rev-vdW-DF2 gives Ga₇InSSe₇ (space group P3m1) (ε_biax = +2% in the (0001) plane) (remark: doubtful: the gap is so narrow that the bands may be inverted) a reciprocal of the direction-averaged inverse hole effective mass of 0.116 m₀.